Calculated properties

bare Ge(100), with buckled dimers (p(2×2)), surface Ge atom (bonded to 3 Ge, and to F of the adsorbate; 0.4 Å below the adsorbate-free surface's top heavy atom) beside reacted XeF2 (split into Xe (with no bond to the surface) and 2 × F (on Ge)), coverage 0.78 per nm² by r2SCAN ΔSCF on r2SCAN+rVV10 geometries (remark: its lab check passed, but had no case like this; a 3p hole stands in for the 3d one; other products may be lower) -> binding energy E$_{b}$ of the germanium 3d5/2 level with respect to the vacuum level of the surface without adsorbates (calibrated to one measured line) 34.08 eV, Ge 3d5/2 BE shift from the substrate signal 0.28 eV, Ge 3d5/2 XPS shift due to initial-state effects, measured from the substrate's own peak 0.00 eV, ΔBE_final(Ge 3d5/2) vs. substrate peak 0.28 eV